α-cristobalite SiO2(101) with 4.9 single silanols per nm², band of the antisymmetric Si-O stretch of O bonded to two Si (one mode per cell) at the reacting site before the step O-SiMe3* + SiCl4 → O-SiCl3* + SiMe3Cl (earlier: SiMe3(NMe2) binds at O-H and loses NMe2 as HNMe2), 1.6 nm² cell by rev-vdW-DF2 (remark: not checked against measurements) -> IR intensity per cell from the dynamic dipole normal to the surface 340 km/mol
clean (111) surface of iridium, band of the C-H stretch of CH3 bonded to N (the lower in wavenumber of 2 such; 2 modes per cell) at the reacting site before the step SiMe3* → SiMe2* + Me* (earlier: SiMe3(NMe2) dissociates at its bond to NMe2), 1.0 nm² supercell by rev-vdW-DF2 (remark: not checked against measurements) -> IR intensity per cell from the dynamic dipole normal to the surface 2.3 km/mol